DFT results

1. amorphous SiO2 surface bearing 4.1 OH groups per nm², tricarbonyl(cycloheptatriene)molybdenum adsorbed on a full inhibitor layer of bis(dimethylamino)dimethylsilane (bound by SiMe2(NMe2)2 + H* → SiC4H12N* + C2H7N; 2.1 per nm²), less one molecule per cell,, 10 Pa gas pressure, 1.45 nm² cell: transition-state theory on ωB97M-V//r2SCAN+rVV10 (remark: not checked against measurements; one patch of a glass that a learned potential made; the reference layer relaxed to a lower form; the slab has a lower form; with estimated vibrations) log10 of the equilibrium fractional coverage by the intact molecule, ignoring reactions (250 °C) -6.3